compound, symmetry, system, functional, theoretical band gap [eV]
Al3PSb2, P3m1, -0.8% uniaxial strain parallel to [0001], LC-ωPBE, 5.4